DFT results

formula; space group; case; experiment; theory; remark; result
Cs₂HgO₂; I4/mmm, no. 139; -; -; r2SCAN; -; "ρ 5.82 g cm⁻³; energy relative to competing phases -238 meV atom⁻¹; energy of cohesion 2.66 eV per atom"
germanium(II) telluride (GeTe); Pnma, no. 62; -; GeTe (R3m): hole mass 0.3 m_e (2e+20 carriers per cm³, density-of-states); r2SCAN+D4, averaged at 300 K; -; average effective mass of holes 0.29 m_e
Li₄Br₃Cl; I4̄2m, no. 121; -; -; r2SCAN+rVV10; -; "ρ 2.70 g cm⁻³; energy relative to competing phases 20 meV atom⁻¹; energy of cohesion 3.34 eV per atom"
CuGaCl₄; P4̄2c, no. 112; -; -; r2SCAN; -; "maximum eigenvalue of the hole effective-mass tensor 19.56 m_e; energy separation between the highest and second-highest valence bands at the VBM k-point 0.05 eV; minimum energy separation to the next conduction band for states near the CBM 0.67 eV; smallest energy separation to the next band among states near the valence band maximum 0.00 eV; limited electron density-of-states effective mass (r2SCAN) 0.52 m_e"
MgPtGe; Pnma, no. 62; -; -; r2SCAN; -; E_form -0.65 eV per atom
Ag₂PtBr₆; P3̄1m, no. 162; -; -; r2SCAN+rVV10; -; volume per atom 25.4 Å³ per atom
Tb₂GeTe; R3̄m, no. 166; -; -; PBEsol; -; "average linear CTE at 300 K from full quasi-harmonic PBEsol calculations 11.6 10⁻⁶/K; magnitude ratio of negative to positive mode contributions to the CTE at 300 K (PBEsol) 0.0 %"
c-boron monoarsenide; -; (311) face; -; r2SCAN; may be polar; surface energy per unit area 1.64 J/m²
SbBr3; Pnma; -; SbBr3 (orthorhombic): formation enthalpy -259.4 kJ/mol (298 K); r2SCAN+rVV10; -; E_form -0.66 eV per atom
thallium(I) tricyanomethanide (TlC₄N₃); R3̄c, no. 167; -; -; HSE06; -; calculated smallest valence-to-conduction band separation at the same k-point 3.97 eV
NaMo6S8; P-3; -; -; r2SCAN; -; "spin polarization of the current (negative for minority spin) -25 %; ħω_p (minimum over directions) 0.92 eV; maximum plasma frequency over all directions 2.68 eV; ρλ product 32.9 10⁻¹⁶ Ω m²; best-axis ρλ product 14.3 10⁻¹⁶ Ω m²; resistivity–mean free path product along the least favorable axis 94.1 10⁻¹⁶ Ω m²"
KLi₂YF₆; Fm3̄m, no. 225; -; -; HSE06; -; net magnetic moment μ 0.00 Bohr magnetons per atom